DFT-r2SCAN run on Au occupying a lattice site of Si with additional H near the interface between a film of Si4O5N2 and its Si(001) substrate, at a depth of 3.4 Å in the Si from interface 1 (remark: one site in one model; not checked against measurements) finished: binding energy ΔEb at EF − EV(Si) = 0 (reference: H interstitial 5.5 Å into the Si, positive for a bound state) = 1.01 eV, hydrogen binding energy relative to its interstitial position 5.5 Å into the silicon (Fermi energy at the centre of the Si band gap, positive if favourable) = 1.36 eV, binding energy with respect to the hydrogen interstitial 5.5 Å deep in the silicon (positive when bound) for a Fermi level at the silicon conduction band edge = 1.28 eV